Simulation summary

monoclinic NbYbO4 (space group #15), evaluated at temperature T = 600 K; r2SCAN; 50% thermal conductivity accumulation frequency: 72 cm^-1; 90% thermal conductivity accumulation frequency: 386 cm^-1
arsenopyrite (FeAsS); r2SCAN; √⟨u_a²⟩ of Fe at 298 K: 0.050 angstrom; √⟨u_b²⟩ of Fe at 298 K: 0.050 angstrom; rms displacement of Fe along c at 298 K: 0.050 angstrom; √⟨u_a²⟩ of As at 298 K: 0.058 angstrom; √⟨u_b²⟩ of As at 298 K: 0.056 angstrom; rms displacement of As along c at 298 K: 0.059 angstrom
rock-salt YBi (space group Fm-3m), electrons; r2SCAN+SOC (remark: The undoped crystal's own electrons and holes change the coefficient by 10 μV/K or more up to 10²¹ per cm³ at 300 K, up to 10²¹ at 600 K and up to 10²¹ at 900 K, and the second set's often at heavier doping and lower temperature too. Those values hang on the overlap, and on giving electrons and holes the same relaxation time. r2SCAN can close a real gap. HSE06 gives these bands no gap); Seebeck coefficient α for a doping density of 1e+18/cm³ at 600 K: -13 μV K⁻¹; Seebeck coefficient α for a doping density of 1e+19/cm³ at 600 K: -13 μV K⁻¹; Seebeck coefficient α for a doping density of 1e+20/cm³ at 600 K: -14 μV K⁻¹; Seebeck coefficient α for a doping density of 1e+21/cm³ at 600 K: -17 μV K⁻¹
RbSb4F13 (space group I4/m); r2SCAN+rVV10 (remark: has imaginary modes); phonon ω_min (imaginary modes negative): -122 cm^-1; largest phonon frequency in the Brillouin zone: 612 cm^-1
triclinic ordered LaSe1.75S0.25 (space group #1); r2SCAN+SOC (remark: The undoped crystal's own electrons and holes change the coefficient by 10 μV/K or more up to 10¹⁹ per cm³ at 600 K and up to 10¹⁹ at 900 K, and the second set's often at heavier doping and lower temperature too. Those values hang on the gap, and on giving electrons and holes the same relaxation time. r2SCAN usually makes a gap too narrow); intrinsic thermopower at 300 K with a scattering rate proportional to the density of states: -354 μV K⁻¹; intrinsic thermopower at 600 K with a scattering rate proportional to the density of states: -166 μV K⁻¹; intrinsic thermopower at 900 K with a scattering rate proportional to the density of states: -96 μV K⁻¹
Eu7Cl2F12 (space group P-6); r2SCAN and HSE06 (remark: signs depend on the cell's orientation); piezoelectric polarisation per unit strain, e11: 0.22 C m⁻²; piezoelectric polarisation per unit strain, e22: 0.14 C m⁻²
tetragonal VMg4O5 (space group #87), evaluated at temperature T = 300 K; r2SCAN+U; third-order force as a percentage of the second-order force for classical thermal displacements: 13; Γ_4ph as a percentage of Γ_total for heat-carrying phonons: 6; off-diagonal contribution to lattice thermal conductivity in percent: 2
monoclinic BiP3O9 (space group #14), evaluated at temperature T = 300 K; r2SCAN; ω at 50% κ_ph accumulation (100 nm grains): 50 cm^-1; ω at 90% κ_ph accumulation (100 nm grains): 319 cm^-1
trigonal ZnLa6Ge2S14 (space group #143); r2SCAN; electronic part of the relative permittivity (ε_el): 6.53; ε_ion: 14.4; n: 2.56; linear birefringence: 0.010; reflectance in the transparent region below the gap: 0.191; electronic polarizability α_e: 84.3 Å³ per formula unit
tetragonal BaTe3 (space group #113); r2SCAN and r2SCAN+rVV10 (remark: signs depend on the cell's orientation); Pockels tensor component r63 (electronic part): 1.85 pm/V; Pockels tensor component r41 (electronic part): 1.55 pm/V
monoclinic CoLi2GeS4 (space group #7); r2SCAN and HSE06; elastic tensor component C44: 23.9 GPa; elastic tensor component C55: 22.1 GPa; elastic tensor component C66: 16.8 GPa; elastic tensor component C15: 0.0 GPa; elastic tensor component C25: -0.2 GPa; elastic tensor component C35: 0.9 GPa
orthorhombic IrPSe (space group #29); r2SCAN; elastic tensor component C44: 98.7 GPa; elastic tensor component C55: 103 GPa; elastic tensor component C66: 101 GPa
cubic double perovskite BiKRb2F6, hole transport; r2SCAN+SOC; Seebeck coefficient α for a doping density of 1e+18/cm³ at 900 K: 787 μV K⁻¹; Seebeck coefficient α for a doping density of 1e+19/cm³ at 900 K: 588 μV K⁻¹; Seebeck coefficient α for a doping density of 1e+20/cm³ at 900 K: 389 μV K⁻¹; Seebeck coefficient α for a doping density of 1e+21/cm³ at 900 K: 186 μV K⁻¹
tetragonal AmAsO4 (space group #88); r2SCAN; mean Am on-site force constant: 195 N/m; mean As on-site force constant: 727 N/m; mean O on-site force constant: 244 N/m
monoclinic Pd2Ni2TiZrHfAs4 (space group #6); HSE06+SOC; electrical conductivity per relaxation time σ/τ of the undoped material in its most conductive direction at 300 K: 26 ×10¹⁸ per Ω m s; electrical conductivity per relaxation time σ/τ of the undoped material in its most conductive direction at 600 K: 30 ×10¹⁸ per Ω m s; electrical conductivity per relaxation time σ/τ of the undoped material in its most conductive direction at 900 K: 35 ×10¹⁸ per Ω m s; electrical conductivity divided by relaxation time (undoped, second-best conducting axis, 300 K): 15 ×10¹⁸ per Ω m s; electrical conductivity divided by relaxation time (undoped, second-best conducting axis, 600 K): 18 ×10¹⁸ per Ω m s; electrical conductivity divided by relaxation time (undoped, second-best conducting axis, 900 K): 21 ×10¹⁸ per Ω m s
BiAs2S4 (space group P1); r2SCAN and r2SCAN+rVV10 (remark: signs depend on the cell's orientation); ionic contribution to the electro-optic coefficient r22: -10.8 pm/V; ionic contribution to the electro-optic coefficient r33: -6.84 pm/V; ionic contribution to the electro-optic coefficient r42: -8.50 pm/V; ionic contribution to the electro-optic coefficient r51: -8.83 pm/V; ionic contribution to the electro-optic coefficient r11: 7.84 pm/V; ionic contribution to the electro-optic coefficient r43: 5.25 pm/V